Relaxed structures from a DFT study of gaseous ZrH(iPr)3; name: hydridotriisopropylzirconium

They can include metastable forms and fragments. An ion may have rearranged or come apart. Learned potentials proposed many of the starting structures.

The neutral form of ZrH(iPr)3 (9 C, 22 H and 1 Zr atoms, singlet), relaxed in ωB97X-D3(BJ):
32
pbc="F F F"
Zr -0.009 0.223 -0.362
H 1.241 0.707 -1.697
C -1.197 2.505 -0.912
C -1.174 1.903 0.489
C -0.328 2.712 1.474
H -0.357 2.125 -1.571
H -2.128 2.283 -1.455
H -1.031 3.595 -0.938
H -2.188 1.718 0.874
H -0.281 2.229 2.463
H 0.715 2.826 1.121
H -0.716 3.737 1.622
C -1.47 -0.851 -2.288
C -1.219 -1.517 -0.939
C -0.159 -2.615 -1.035
H -2.417 -0.29 -2.307
H -1.455 -1.545 -3.146
H -0.656 -0.118 -2.564
H -2.143 -1.848 -0.447
H -0.031 -3.147 -0.079
H -0.391 -3.368 -1.812
H 0.837 -2.207 -1.311
C 2.765 -1.233 0.883
C 1.572 -0.306 1.072
C 0.502 -0.832 2.044
H 3.311 -1.426 1.825
H 2.453 -2.214 0.487
H 3.48 -0.805 0.164
H 1.918 0.686 1.422
H -0.535 -0.463 1.823
H 0.659 -0.534 3.093
H 0.431 -1.93 2.006

The cation of ZrH(iPr)3 (9 C, 22 H and 1 Zr atoms, charge +1, doublet), relaxed in ωB97X-D3(BJ):
32
pbc="F F F"
Zr -0.346 0.011 0.307
H -1.602 -1.324 0.529
C 1.921 -0.622 -1.125
C 1.125 -1.758 -0.558
C 0.732 -2.934 -1.377
H 1.879 -0.603 -2.222
H 1.64 0.407 -0.779
H 2.975 -0.695 -0.803
H 1.179 -1.909 0.537
H 0.44 -2.644 -2.398
H 1.593 -3.625 -1.473
H -0.085 -3.498 -0.904
C 0.808 1.925 1.744
C 1.018 0.435 1.938
C -0.023 -0.161 2.86
H -0.13 2.152 1.16
H 1.624 2.408 1.189
H 0.638 2.472 2.686
H 2.05 0.124 2.129
H -0.271 0.47 3.729
H -1.045 -0.287 2.366
H 0.229 -1.174 3.203
C -1.114 0.379 -2.213
C -1.029 1.455 -1.146
C -2.282 1.61 -0.308
H -2.094 0.318 -2.713
H -1.002 -0.666 -1.794
H -0.333 0.488 -2.978
H -0.563 2.393 -1.463
H -2.355 0.863 0.556
H -2.357 2.598 0.165
H -3.219 1.392 -0.842

The anion of ZrH(iPr)3 (9 C, 22 H and 1 Zr atoms, charge -1, doublet), relaxed in ωB97X-D3(BJ):
32
pbc="F F F"
Zr -0.526 -0.232 0.562
H -1.913 -0.829 1.844
C 1.659 -0.974 2.094
C 1.316 -1.571 0.723
C 2.502 -1.577 -0.235
H 2.349 -0.117 1.997
H 0.758 -0.592 2.635
H 2.122 -1.686 2.808
H 0.958 -2.613 0.859
H 2.866 -0.552 -0.432
H 3.38 -2.16 0.129
H 2.215 -2.002 -1.214
C 1.037 1.901 -0.081
C -0.032 1.965 1.019
C -1.082 3.048 0.762
H 0.896 1.049 -0.801
H 2.059 1.781 0.317
H 1.042 2.794 -0.737
H 0.454 2.156 1.995
H -1.853 3.055 1.552
H -1.613 2.881 -0.193
H -0.658 4.077 0.708
C -1.525 -2.232 -1.568
C -1.071 -0.774 -1.584
C -2.241 0.212 -1.537
H -2.258 -2.487 -2.368
H -2.018 -2.492 -0.609
H -0.665 -2.916 -1.674
H -0.426 -0.571 -2.456
H -3.168 -0.166 -2.016
H -2.575 0.446 -0.49
H -1.99 1.177 -2.008

The neutral form of Zr(iPr)3 (9 C, 21 H and 1 Zr atoms, doublet), relaxed in ωB97X-D3(BJ):
31
pbc="F F F"
Zr 0.188 0.278 0.144
C -2.52 -1.342 0.917
C -1.351 -0.559 1.509
C -1.663 0.893 1.851
H -2.206 -2.359 0.626
H -2.915 -0.857 0.008
H -3.371 -1.448 1.617
H -0.918 -1.083 2.378
H -1.056 1.666 1.245
H -2.696 1.194 1.613
H -1.448 1.18 2.891
C 0.522 -1.087 -2.095
C -0.351 0.171 -2.003
C -1.723 0.043 -2.653
H 1.185 -1.251 -1.196
H -0.089 -2.002 -2.154
H 1.235 -1.096 -2.937
H 0.2 1.025 -2.448
H -2.301 -0.786 -2.208
H -2.317 0.961 -2.515
H -1.673 -0.153 -3.742
C 2.062 0.686 2.101
C 2.293 -0.039 0.781
C 2.92 0.861 -0.283
H 1.822 -0.014 2.917
H 2.904 1.325 2.425
H 1.204 1.409 2.045
H 2.835 -0.985 0.911
H 2.193 1.614 -0.683
H 3.274 0.281 -1.149
H 3.762 1.474 0.087

The cation of Zr(iPr)3 (9 C, 21 H and 1 Zr atoms, charge +1, singlet), relaxed in ωB97X-D3(BJ):
31
pbc="F F F"
Zr -0.068 0.079 -0.03
C 2.312 0.236 -0.952
C 1.181 1.097 -1.467
C 0.628 0.658 -2.823
H 2.856 -0.325 -1.727
H 1.958 -0.631 -0.279
H 3.032 0.776 -0.321
H 1.389 2.173 -1.397
H 1.392 0.711 -3.617
H -0.223 1.281 -3.14
H 0.279 -0.394 -2.811
C -2.756 -1.06 0.289
C -1.687 -1.123 -0.802
C -0.745 -2.299 -0.681
H -3.389 -0.165 0.192
H -2.314 -1.039 1.306
H -3.419 -1.941 0.269
H -2.079 -0.984 -1.819
H 0.206 -2.065 -0.074
H -0.355 -2.659 -1.643
H -1.142 -3.151 -0.107
C 0.479 2.311 1.797
C -0.373 1.044 1.877
C 0.339 -0.143 2.485
H 0.792 2.661 2.795
H -0.061 3.137 1.309
H 1.415 2.149 1.227
H -1.377 1.206 2.292
H 0.864 -0.812 1.705
H -0.326 -0.839 3.016
H 1.192 0.111 3.132

The anion of Zr(iPr)3 (9 C, 21 H and 1 Zr atoms, charge -1, singlet), relaxed in ωB97X-D3(BJ):
31
pbc="F F F"
Zr 0.455 -0.552 0.162
C -2.787 -1.258 0.93
C -1.325 -1.186 1.355
C -1.137 -0.482 2.704
H -2.914 -1.812 -0.016
H -3.204 -0.248 0.768
H -3.433 -1.754 1.688
H -0.923 -2.229 1.471
H -1.485 0.566 2.662
H -1.685 -0.977 3.534
H -0.073 -0.454 3.012
C -0.862 -1.73 -2.267
C 0.352 -0.818 -2.053
C 0.504 0.224 -3.153
H -0.952 -2.496 -1.472
H -1.804 -1.152 -2.26
H -0.826 -2.286 -3.228
H 1.261 -1.48 -2.043
H -0.357 0.917 -3.165
H 1.408 0.841 -3.015
H 0.567 -0.225 -4.169
C 1.259 2.293 1.864
C 1.66 1.153 0.937
C 2.473 1.631 -0.271
H 0.721 1.929 2.756
H 2.129 2.884 2.226
H 0.585 3.002 1.351
H 2.312 0.429 1.502
H 1.888 2.324 -0.901
H 2.781 0.79 -0.923
H 3.409 2.157 0.015

The neutral form of ZrH(iPr)2 (6 C, 15 H and 1 Zr atoms, doublet), relaxed in ωB97X-D3(BJ):
22
pbc="F F F"
Zr 0.313 0.566 0.072
H 0.779 2.375 0.458
C 1.926 0.531 -2.101
C 1.673 -0.643 -1.158
C 0.487 -1.472 -1.641
H 1.108 1.304 -2.057
H 2.851 1.073 -1.854
H 1.95 0.252 -3.171
H 2.569 -1.239 -0.948
H 0.382 -2.419 -1.09
H -0.501 -0.939 -1.503
H 0.492 -1.684 -2.725
C -0.413 0.217 2.554
C -1.172 -0.386 1.382
C -2.377 0.471 0.994
H 0.264 1.076 2.248
H -1.059 0.708 3.304
H 0.234 -0.511 3.065
H -1.409 -1.45 1.512
H -3.032 0.712 1.853
H -2.071 1.466 0.589
H -2.995 -0.006 0.217

The cation of ZrH(iPr)2 (6 C, 15 H and 1 Zr atoms, charge +1, singlet), relaxed in ωB97X-D3(BJ):
22
pbc="F F F"
Zr -0.036 0.17 -0.06
H -0.308 1.9 -0.627
C 2.182 -0.064 -1.326
C 1.059 -1.066 -1.409
C -0.031 -0.827 -2.424
H 1.959 0.821 -0.623
H 3.102 -0.497 -0.91
H 2.414 0.464 -2.263
H 1.324 -2.112 -1.218
H -0.537 -1.755 -2.724
H -0.89 -0.167 -2.032
H 0.275 -0.268 -3.32
C 0.032 0.83 2.416
C -0.825 -0.282 1.87
C -2.189 0.068 1.33
H 0.685 1.344 1.617
H -0.516 1.691 2.828
H 0.764 0.474 3.154
H -0.732 -1.256 2.362
H -2.658 0.959 1.774
H -2.184 0.349 0.212
H -2.889 -0.777 1.374

The anion of ZrH(iPr)2 (6 C, 15 H and 1 Zr atoms, charge -1, singlet), relaxed in ωB97X-D3(BJ):
22
pbc="F F F"
Zr 0.927 0.019 0.526
H 2.224 1.297 1.205
C 1.909 0.813 -2.093
C 1.084 -0.387 -1.622
C 0.178 -0.98 -2.688
H 1.27 1.546 -2.616
H 2.384 1.361 -1.25
H 2.738 0.542 -2.781
H 1.808 -1.196 -1.282
H -0.354 -1.871 -2.314
H -0.593 -0.251 -2.997
H 0.723 -1.285 -3.609
C -0.789 1.041 2.639
C -0.85 -0.228 1.786
C -2.251 -0.786 1.596
H -1.539 1.776 2.301
H -0.962 0.86 3.721
H 0.198 1.551 2.574
H -0.218 -1.023 2.298
H -2.775 -0.997 2.555
H -2.882 -0.076 1.033
H -2.234 -1.728 1.02
